DFT results

rev-vdW-DF2 gives the reaction CH3C(CH2)OH* + O* → CH3C(CH)OH* + OH* on Ru(0001) (remark: not checked against measurements) a reaction energy E_rxn, non-interacting separate adsorbates of 0.32 eV.